| Compound | Symmetry | Case | Functional | Result |
|---|---|---|---|---|
| Y2Zn2Tl | P4/mbm | - | r2SCAN | bulk modulus B 68 GPa |
| Mg2Sc2Li | I4/mmm | +3% biaxial strain in the (100) plane, other dimensions held | MVS | calculated electronic band gap 0.00 eV |
| W3Se4STe | Cm | pressurized to 2 GPa | PET-MAD-S 1.6+D3(BJ) (machine-learned potential) | mean atomic volume 20.0 Å³ per atom |
| Sr2Te3 | P-1 | - | AM05 | formation enthalpy -1.27 eV atom⁻¹ |
| ordered Cd0.25Hg0.5Zn0.25Te | I-4 | - | r2SCAN | mean atomic volume 33.6 Å³ per atom |
| CsKNaP | P-3m1 | - | r2SCAN | bulk modulus B 12 GPa |
| PbZnSeTe | P3m1 | - | PET-OMAD-S (machine-learned potential) | formation enthalpy -0.31 eV atom⁻¹ |
| Sn4CdS4Te | I4/m | - | sX-LDA | calculated electronic band gap 0.39 eV |